First-principles data

r2SCAN predicts that Rb3AlO3 (C2/m) has a formation energy of -2.1 eV/atom.
r2SCAN gives V2Ba3O7 (I4/mmm) a ρ_calc of 6.29 g/cm3, an energy above the convex hull of competing phases of 56 meV per atom and a cohesive energy of 5.90 eV/atom.